Calculated properties

| Compound | Symmetry | Case | Theory | Remark | Result |
|---|---|---|---|---|---|
| MnGeS4 | C2/m | - | LDA | - | density of states within about 0.2 eV of the Fermi level 0.340 states/eV per atom; spin polarisation near the Fermi level 9.44 %; largest spin moment on one atom 2.593 μB |
| Ca4PdIn | C2/c | (110) surface, 14.5 Å film | PBEsol | - | density of states within about 0.2 eV of the Fermi level 0.686 states/eV per atom |
| AgCu2AuSn2 | Cmcm | (010) surface, 12.6 Å film | r2SCAN | - | mean distance to the nearest neighbour 2.685 Å; distance between the film's outermost nuclei 10.20 Å; shortest distance between two atoms 2.602 Å |
| ordered CaCuAs0.5Sb0.5 | P-6m2 | - | HSE12s | doubtful: the average over energy may be far from the value at the Fermi level itself, and can even change the other way | density of states within about 0.4 eV of the Fermi level 0.083 states/eV per atom |